Simulation summary

Within r²SCAN, a Ga atom (bonded to 4 O at 1.82 to 1.87 Å) in melt-quenched amorphous InGaZnO4 (quench rate 3 K/ps) (defect-free, quenched sample 5) (remark: such values missed their lab check; a learned potential made the glass) is found to have a ⁷¹Ga NMR quadrupolar coupling parameter C_Q of -10.0 MHz and an electric field gradient asymmetry parameter of 0.26.